## wurtzite zinc oxide (No. 186), silver-vacancy pair (Ag_{Zn}–V_{Zn}), charge +1, spin 1, about C1 symmetry, nucleus: Ag with 4 O at 1.89 to 2.25 Å, part of the defect, 4.67 Å from the atom with the most spin
HSE06 results
remark: transition-metal guests' couplings missed their lab check; the ground state is unsure
isotropic ¹⁰⁷Ag hyperfine coupling a: 2.69 MHz
axial ¹⁰⁷Ag hyperfine coupling b (A∥ = a + 2b): -7.01 MHz